Compound, Symmetry, Method, Refractive index n for 589 nm light polarised at 48° to the c axis, Index of refraction along b at a wavelength of 589 nm, 589 nm refractive index along an indicatrix axis inclined at 15° to a
Tl₂CoBr₂F₂, C2/m, r2SCAN+U+rVV10 shifted to the HSE06 gap, 2.06, 2.08, 2.12